Simulation summary

Crystal & Symmetry & Theory & Calculated E$_{g}$^dir [eV] & measured \\
\hline
rock-salt MgSe & #225 & HSE06 hybrid DFT & 3.52 & MgSe (zinc blende, F-43m): band gap = 4.05 eV (300 K) \\